Experiment gives PtBr2 (phase not stated) a formation enthalpy of -82 kJ/mol (298 K). With r2SCAN+rVV10, we obtain for PtBr2 (space group Pnnm, no. 58) a ΔE_f of -0.2 eV atom⁻¹.
Calculations on WSeS (space group P-6m2, no. 187) with optB86b-vdW yield a density of 8.46 g/cc and an energy above the lowest-energy combination of other phases of 13 meV per atom.
Calculations on Y3GaAlSi4 (space group P3m1, no. 156) with linear response in r2SCAN yield a r2SCAN electron-phonon coupling strength of 0.71.
With PBEsol, we obtain for MoGe (space group P213, no. 198) a resistivity ρ at 300 K of 73 micro-ohm cm.
With r2SCAN, we obtain for Ba3W2O9 (space group R-3c, no. 167) a net magnetic moment μ of 0.0 μ_B/atom.
With r2SCAN+rVV10, we obtain for NaAlSeS (space group Pna21, no. 33) a net magnetic moment μ of 0.0 μ_B/atom.
With r2SCAN, we obtain for BeGeO3 (space group C2/m, no. 12) an electron DOS mass of 0.41 mₑ, a smallest principal value of the conduction-band effective mass tensor of 0.35 mₑ, an effective electron mass m_n* in the direction of largest mass of 0.50 mₑ, a splitting between the lowest and next conduction bands at the conduction band minimum of 1.88 eV, a hole DOS mass of 13.01 mₑ and a lowest hole effective mass in any crystal direction of 0.77 mₑ.
Calculations on Ba3Al2N4 (space group Pnna, no. 52) with r2SCAN yield a ΔE_f of -1.1 eV atom⁻¹.
Calculations on LiSbTeO6 (space group P312, no. 149) with r2SCAN yield an ε(0) of 12.
With r2SCAN+rVV10, we obtain for Tl4BaI6 (space group C2/m) a net magnetic moment μ of 0.0 μ_B/atom.
With phonons alone in r2SCAN, at 300 K, we obtain for TiNbH4 (space group P4/mmm, no. 123) an electron mean free path λ at room temperature (r2SCAN) of 5.1 nm.
Calculations on SrHg2Cd (space group Fm-3m, no. 225) with PBEsol yield a density of 10.00 g/cc and a total density of states (TDOS) at E_F of 0.52 per eV per atom.
Calculations on TiTa2SnH2 (space group Pmmm, no. 47) with r2SCAN yield a cell volume per atom of 13 Å³ per atom.
With r2SCAN, we obtain for NbCuB4 (space group P6/mmm) a net magnetic moment μ of 0.0 μ_B/atom.
With r2SCAN, we obtain for OsO2Cl (space group Cmcm, no. 63) a ΔE_f of -0.9 eV atom⁻¹.
With r2SCAN+rVV10, we obtain for SnBrF (space group Pnma, no. 62) a cell volume per atom of 27 Å³ per atom.